First-principles data

compound  space group  system  theory  remark  isotropic hyperfine parameter a for zirconium-91 [MHz]
monoclinic ZrO2  P21/c  As on Zr's site, charge 0, spin 1/2, about C1 symmetry, nucleus: Zr with 7 O at 2.04 to 2.27 Å, 3.68 Å from the atom with the most spin  HSE06  this charge is never the stable one; the isotropic part is numerically unsure by about 3 MHz; the isotropic part lacks core polarization  -6.88
ordered Hf$_{0.5}$Zr$_{0.5}$O$_{2}$  Pc  copper dopant on a hafnium site, polar orthorhombic phase, Hf and Zr in alternate (001) planes, charge -2, spin 1/2, about C1 symmetry, nucleus: Zr with 7 O at 2.02 to 2.37 Å, 3.62 Å from the atom with the most spin  HSE06  hardly checked against measurements for such a metal; the isotropic part is numerically unsure by about 3 MHz; the isotropic part lacks core polarization  -1.36